[rev-vdW-DF2//r2SCAN+rVV10] non-crystalline Si3N4 with 4.3 surface NH2 and 4.3 surface NH per square nanometer, (cyclopentadienyl)tris(dimethylamido)hafnium adsorbed on a full inhibitor layer of hexafluoroacetylacetone (enol) (bound by Hhfac + NH2* → C5HO2F6* + NH3; 1.7 per nm²), 1.16 nm² of surface per supercell (remark: not checked against measurements; one patch of a glass that a learned potential made; the slab has a lower form): molecular adsorption energy (negative if bound) = -0.58 eV
[rev-vdW-DF2//r2SCAN+rVV10] bare W(110) surface, tetrakis(dimethylamido)hafnium adsorbed on a full inhibitor layer of butyl(dimethylamino)dimethylsilane (bound by SiMe2(nBu)(NMe2) → SiC8H20N* + ½ H2; 2.0 per nm²), 1.48 nm² of surface per supercell (remark: not checked against measurements): molecular adsorption energy (negative if bound) = -0.81 eV
[r2SCAN+rVV10] chlorinated monoclinic HfO2(-111) surface with 2.3 terminal and 6.9 bridging Cl atoms per nm², HfCl4 adsorbed, 1.31 nm² of surface per supercell (remark: not checked against measurements; includes the strain of a crowded layer): molecular adsorption energy (negative if bound) = -0.54 eV
[HSE06-D3(BJ)//r2SCAN+rVV10] amorphous Al2O3 with 7.2 OH/nm², (2,4-dimethylpentadienyl)(ethylcyclopentadienyl)ruthenium adsorbed, 1.11 nm² of surface per supercell (remark: not checked against measurements; one patch of a glass that a learned potential made; the slab has a lower form): molecular adsorption energy (negative if bound) = -1.37 eV
[r2SCAN+rVV10] bare TiN(100), MoCl5 adsorbed on a full inhibitor layer of benzenethiol (bound by PhSH → C6H5S* + ½ H2; 2.8 per nm²), less one molecule per cell,, 1.78 nm² cell (remark: not checked against measurements; the inhibitors move aside, over an unknown barrier): molecular adsorption energy (negative if bound) = -5.43 eV
[ωB97M-V//r2SCAN+rVV10] amorphous SiO2 with 4.1 OH/nm², 1-hexene adsorbed, 1.45 nm² of surface per supercell (remark: not checked against measurements; one patch of a glass that a learned potential made; the slab has a lower form): molecular adsorption energy (negative if bound) = -0.85 eV
[rev-vdW-DF2//r2SCAN+rVV10] bare Ru(0001), HfCl4 adsorbed on a full inhibitor layer of acetylacetone (enol) (bound by Hacac → C5H7O2* + ½ H2; 2.5 per nm²), less one molecule per cell,, 1.57 nm² cell (remark: not checked against measurements): molecular adsorption energy (negative if bound) = -1.28 eV
[optB88-vdW//r2SCAN+rVV10] bare Cu(111) surface, pentakis(dimethylamido)tantalum adsorbed on a full inhibitor layer of acetic acid (bound by AcOH → C2H3O2* + ½ H2; 6.7 per nm²), 1.48 nm² of surface per supercell (remark: not checked against measurements): molecular adsorption energy (negative if bound) = -0.78 eV
[RPBE//r2SCAN+rVV10] bare Mo(110), WF6 adsorbed, 1.12 nm² cell (remark: not checked against measurements; the adsorbed molecule has a nearly broken bond): molecular adsorption energy (negative if bound) = -0.58 eV
[optB88-vdW//r2SCAN+rVV10] Cu2O(100) with 5.6 bridging OH per 100 Å² (model for the native oxide on copper), H2 adsorbed on a full inhibitor layer of ethanol (bound by EtOH + OH* → C2H5O* + H2O; 5.6 per nm²), 1.43 nm² of surface per supercell (remark: r2SCAN+rVV10 missed its lab check on layers' densities and losses): molecular adsorption energy (negative if bound) = -0.06 eV